Relaxed structures from a DFT study of the reaction O-Ti(NMe2)3* + H2O → O-Ti(NMe2)2(OH)* + HNMe2 (co-reactant's ligand exchange; following O-H* + Ti(NMe2)4 → O-Ti(NMe2)3* + HNMe2; the grafted Ti is bonded to one O and one OH of the surface) on hydroxylated hexagonal La2O3(0001), with 10.0 OH per nm²

They can include metastable forms and reference structures, such as a clean host or a free molecule. Learned potentials proposed many of the starting structures, and made any amorphous part.

A slab (C4H24La36N2O61Ti), relaxed in r2SCAN+rVV10 with the first 45 atoms held:
128
Lattice="11.7859 0 0 -5.893 10.2069 0 0 0 30" pbc="T T F"
O 1.963 1.134 6
O 5.892 1.134 6
O 9.82 1.134 6
O -0.001 4.536 6
O 3.927 4.536 6
O 7.856 4.536 6
O -1.966 7.938 6
O 1.963 7.938 6
O 5.892 7.938 6
La -0.001 2.267 6.603
La 3.928 2.267 6.603
La 7.856 2.267 6.603
La -1.965 5.67 6.603
La 1.963 5.67 6.603
La 5.892 5.67 6.603
La -3.93 9.072 6.603
La -0.001 9.072 6.603
La 3.928 9.072 6.603
O 3.926 0 8.106
O 7.855 0 8.106
O 11.784 0 8.106
O 1.962 3.402 8.106
O 5.891 3.402 8.106
O 9.82 3.402 8.106
O -0.002 6.805 8.106
O 3.926 6.805 8.106
O 7.855 6.805 8.106
La 1.96 1.131 9.585
La 5.888 1.131 9.585
La 9.817 1.131 9.585
La -0.005 4.533 9.585
La 3.924 4.533 9.585
La 7.853 4.533 9.585
La -1.969 7.936 9.585
La 1.96 7.936 9.585
La 5.888 7.936 9.585
O -0.004 2.265 10.241
O 3.924 2.265 10.241
O 7.853 2.265 10.241
O -1.968 5.668 10.241
O 1.96 5.668 10.241
O 5.889 5.668 10.241
O -3.933 9.07 10.241
O -0.004 9.07 10.241
O 3.924 9.07 10.241
O 5.877 1.045 12.025
O 1.887 1.158 12.045
O 9.893 1.177 12.046
O 5.884 7.927 11.969
O 3.965 4.581 12.099
O 7.783 4.581 12.073
O -1.917 7.882 12.123
O 1.944 7.9 12.121
O 0.007 4.561 12.258
La 0.006 9.062 12.649
La 3.898 2.225 12.67
La 7.858 2.228 12.674
La -2.057 5.629 12.746
La 5.887 5.771 12.731
La -0.004 2.25 12.806
La 2.043 5.649 12.777
La -3.966 9.076 12.75
La 3.983 9.11 12.755
O 5.855 2.841 14.152
O 6.013 9.845 14.242
O 2.509 3.191 14.342
O 9.189 3.265 14.328
O -4.03 7.142 14.311
O 3.656 0.161 14.416
O 8.12 0.279 14.398
O 4.02 7.324 14.358
H 5.87 3.692 14.659
O 0.054 8.66 14.99
O -1.65 5.844 15.111
O 5.834 5.218 15.246
O 1.75 5.81 15.177
O -0.095 2.351 15.336
La 5.868 0.807 15.641
La 1.946 1.319 15.737
La 5.893 7.835 15.731
La 8.059 4.74 15.801
La 9.619 1.439 15.852
La 3.691 4.567 15.913
La -1.981 7.981 15.912
La 2.074 7.993 15.974
La 0.003 4.631 16.201
O 7.383 2.51 16.639
O 4.169 2.244 16.731
O 4.266 9.426 16.786
O -4.059 9.414 16.913
O 3.878 6.61 17.287
O -3.842 6.673 17.312
O 0.026 6.889 17.264
O 1.801 3.517 17.381
O -1.948 3.626 17.372
O 1.429 9.994 17.45
H 4.494 2.063 17.642
H 7.411 2.338 17.587
O -1.191 9.682 17.576
H -4.066 8.866 17.705
H 4.071 9.239 17.71
H -2.024 10.095 17.827
H 2.168 3.273 18.234
H 3.887 6.628 18.248
H -0.038 7.233 18.172
H 9.653 3.565 18.313
H -3.737 6.547 18.26
H 9.314 0.658 18.815
Ti 0.429 10.015 18.917
H 5.345 3.613 19.311
N 5.262 1.492 19.36
H 3.218 2.093 19.526
H 6.904 2.793 19.521
H 3.519 0.358 19.728
O -0.045 8.357 19.715
C 5.844 2.744 19.782
C 9.109 0.708 19.886
C 3.936 1.349 19.923
N 7.762 0.289 20.149
H 9.294 1.746 20.221
H 9.857 0.085 20.405
H 0.546 8.044 20.405
H 5.773 2.896 20.872
H 3.938 1.485 21.018
C 7.445 0.402 21.554
H 6.396 0.153 21.737
H 7.618 1.42 21.936
H 2.168 9.931 22.168

A slab (C4H24La36N2O61Ti), relaxed in r2SCAN+rVV10 with the first 45 atoms held:
128
Lattice="11.7859 0 0 -5.893 10.2069 0 0 0 30" pbc="T T F"
O 1.963 1.134 6
O 5.892 1.134 6
O 9.82 1.134 6
O -0.001 4.536 6
O 3.927 4.536 6
O 7.856 4.536 6
O -1.966 7.938 6
O 1.963 7.938 6
O 5.892 7.938 6
La -0.001 2.267 6.603
La 3.928 2.267 6.603
La 7.856 2.267 6.603
La -1.965 5.67 6.603
La 1.963 5.67 6.603
La 5.892 5.67 6.603
La -3.93 9.072 6.603
La -0.001 9.072 6.603
La 3.928 9.072 6.603
O 3.926 0 8.106
O 7.855 0 8.106
O 11.784 0 8.106
O 1.962 3.402 8.106
O 5.891 3.402 8.106
O 9.82 3.402 8.106
O -0.002 6.805 8.106
O 3.926 6.805 8.106
O 7.855 6.805 8.106
La 1.96 1.131 9.585
La 5.888 1.131 9.585
La 9.817 1.131 9.585
La -0.005 4.533 9.585
La 3.924 4.533 9.585
La 7.853 4.533 9.585
La -1.969 7.936 9.585
La 1.96 7.936 9.585
La 5.888 7.936 9.585
O -0.004 2.265 10.241
O 3.924 2.265 10.241
O 7.853 2.265 10.241
O -1.968 5.668 10.241
O 1.96 5.668 10.241
O 5.889 5.668 10.241
O -3.933 9.07 10.241
O -0.004 9.07 10.241
O 3.924 9.07 10.241
O 5.868 1.044 12.027
O 1.888 1.146 12.041
O 9.9 1.185 12.037
O 5.882 7.935 11.968
O 3.954 4.573 12.113
O 7.777 4.581 12.069
O -1.902 7.88 12.12
O 1.951 7.906 12.109
O 0.009 4.561 12.284
La 3.888 2.219 12.671
La 7.857 2.227 12.677
La -2.066 5.632 12.741
La 5.882 5.778 12.726
La -3.955 9.06 12.748
La 0.017 9.064 12.663
La 0.001 2.245 12.807
La 2.043 5.663 12.776
La 3.979 9.119 12.752
O 5.827 2.822 14.168
O 8.132 0.306 14.337
O 2.45 3.135 14.346
O 9.176 3.273 14.345
O -4.021 7.117 14.305
O 4.022 7.345 14.339
O 6.081 9.832 14.276
O 3.65 0.097 14.431
H 5.867 3.697 14.639
O 0.086 8.634 15.009
O -1.645 5.864 15.096
O 5.825 5.203 15.197
O 1.773 5.774 15.186
O -0.149 2.29 15.349
La 5.872 0.803 15.65
La 1.886 1.231 15.712
La 5.892 7.809 15.739
La 8.051 4.749 15.79
La 9.545 1.411 15.893
La 3.69 4.518 15.9
La -1.958 7.985 15.905
La 2.132 7.944 16.023
La -0.013 4.567 16.11
O 4.121 2.179 16.72
O 7.32 2.569 16.684
O 4.32 9.425 16.841
O -3.944 9.393 16.972
O 4.049 6.521 17.213
O 1.514 10.065 17.232
O 7.916 6.676 17.309
O -0.038 6.857 17.265
O 1.799 3.54 17.398
O -1.938 3.638 17.362
H 7.331 2.308 17.612
H 4.133 2.099 17.679
H -4.057 8.768 17.697
H 3.986 9.245 17.73
O -0.996 9.731 17.704
H 3.829 6.894 18.073
H -0.069 7.002 18.221
H -1.819 9.929 18.164
H 1.942 3.396 18.336
H 9.593 3.611 18.287
H 7.95 6.49 18.252
O 2.199 8.158 18.772
Ti 0.72 9.464 18.755
H 8.841 1.153 19.028
H -2.246 8.061 19.049
H 2.014 7.396 19.329
H 8.048 2.556 19.797
C 8.24 1.47 19.884
N 7.014 0.712 19.953
H -1.725 6.664 19.997
C -1.724 7.771 19.963
N -0.398 8.326 20
H 8.854 1.332 20.787
H -2.335 8.106 20.82
C 6.228 1.091 21.106
H 5.942 2.154 21.061
H 5.319 0.492 21.158
C 0.272 7.907 21.215
H 0.412 6.812 21.264
H 1.256 8.376 21.302
H 6.787 0.951 22.045
H -0.302 8.186 22.114
